LaGa2Al2 [I4/mmm], (114) surface / r2SCAN / surface energy σ: 0.89 J/m²
CdAlBiTe [R3m], (01-15) surface / r2SCAN+rVV10 (remark: may be polar) / surface energy σ: 0.57 J/m²
ScTiN2 [I41/amd], (100) surface / r2SCAN / surface energy σ: 1.40 J/m²
MnFe3Al4 [P4/mmm], (100) surface / r2SCAN / surface energy σ: 1.97 J/m²
Mg18Zn18TeSe17S18 [P3m1], (10-10) surface / r2SCAN / surface energy σ: 0.50 J/m²
PdAu [R-3m], (02-21) surface / r2SCAN+rVV10 / surface energy σ: 1.74 J/m²
BaMgSn2 [Pnma], (210) surface / r2SCAN / surface energy σ: 0.47 J/m²
YAuO2 [R-3m], (01-12) surface / r2SCAN / surface energy σ: 0.75 J/m²
TaMo2O6 [P42nm], (210) surface / r2SCAN+U+rVV10 (remark: may be polar) / surface energy σ: 1.62 J/m²
LaCuTeS [P21/c], (011) surface / r2SCAN / surface energy σ: 0.56 J/m²
UNi4Pt [F-43m], (210) surface / r2SCAN / surface energy σ: 2.33 J/m²
Ti2CN [R-3m], (10-14) surface / r2SCAN / surface energy σ: 1.57 J/m²
SrPd3Bi2 [C2/m], (40-1) surface / r2SCAN / surface energy σ: 0.77 J/m²
Zr3CN2 [P-3m1], (10-12) surface / r2SCAN / surface energy σ: 1.64 J/m²
Mg3InN [Pm-3m], (310) surface / r2SCAN / surface energy σ: 0.96 J/m²
Tb16FeP15 [Im-3m], (100) surface / PBEsol / surface energy σ: 0.87 J/m²
Bi24IrTe23Se24 [Cm], (001) surface / r2SCAN+rVV10 / surface energy σ: 0.37 J/m²
MgZnS2 [I-42d], (103) surface / r2SCAN / surface energy σ: 0.74 J/m²
LiRh3 [Imm2], (051) surface / r2SCAN / surface energy σ: 2.15 J/m²
ThGeSe [I4/mmm], (001) surface / r2SCAN / surface energy σ: 0.41 J/m²
CuTa2S4 [Pmn21], (001) surface / r2SCAN+rVV10 / surface energy σ: 0.81 J/m²
filled skutterudite LaRu4Sb12, (110) surface / r2SCAN / surface energy σ: 1.05 J/m²
LaSeS [P21/c], (11-1) surface / r2SCAN / surface energy σ: 0.63 J/m²
LaCo8Si5 [I4/mcm], (211) surface / r2SCAN / surface energy σ: 2.04 J/m²
Hg8Cd3MnTe12 [P1], (110) surface / r2SCAN+rVV10 / surface energy σ: 0.35 J/m²
Zr4NbC4 [I4/m], (310) surface / r2SCAN / surface energy σ: 1.87 J/m²
Tl8HfTi7W8O40F8 [Cm], (11-1) surface / r2SCAN / surface energy σ: 0.61 J/m²
Y3BBr3 [I4132], (110) surface / r2SCAN / surface energy σ: 0.53 J/m²
Ba17Cr12RhS36 [P1], (1-20) surface / r2SCAN / surface energy σ: 0.59 J/m²
MnCoP2 [Pmc21], (011) surface / r2SCAN / surface energy σ: 1.25 J/m²
Nb4AlC3 MAX phase, (10-11) surface / r2SCAN / surface energy σ: 2.37 J/m²
VFeAs2 [P21/m], (210) surface / r2SCAN / surface energy σ: 1.13 J/m²